HSE06 (partly with r2SCAN force constants) + T-matrix and Boltzmann transport run on monoclinic gallium(III) oxide, point defect Fe_Ga, octahedral Ga site, charge +1, 2 unpaired electrons, no free-carrier scattering, averaged over directions (remark: the same calculation in r2SCAN missed its lab check on dopants that give free carriers; the defect's scattering is probably a little low; leaves out scattering by the defect's spin or reorientation; the change in the bonds probably reaches beyond the atoms calculated) finished: number density of defects degrading the 300 K lattice thermal conductivity by 10% = 2.3e+20 cm⁻³
HSE06 (partly with r2SCAN force constants) + T-matrix and Boltzmann transport run on 4H-silicon carbide [P63mc], point defect Na_C, 4H polytype, hexagonal (h) C site, charge +2, 1 unpaired electron, Na relaxed off the site, like an interstitial beside a vacancy, no free-carrier scattering, averaged over directions (remark: the same calculation in r2SCAN missed its lab check on dopants that give free carriers; the defect's scattering is probably a little low; leaves out scattering by the defect's spin or reorientation; may not be converged in the phonon mesh; from a small supercell, whose images affect the defect strongly; rough, as a distortion around the defect is nearly unstable) finished: number density of defects degrading the 300 K lattice thermal conductivity by 10% = 2.2e+18 cm⁻³, number density of defects degrading the 300 K lattice thermal conductivity by 50% = 3.1e+19 cm⁻³
PBEsol (partly with r2SCAN force constants) + T-matrix and Boltzmann transport run on zinc blende ZnSe [F-43m], point defect Ga_Zn, charge +1, no free-carrier scattering (remark: the same calculation in r2SCAN missed its lab check on dopants that give free carriers; the defect's scattering is probably a little low) finished: number density of defects degrading the 300 K lattice thermal conductivity by 10% = 2.3e+20 cm⁻³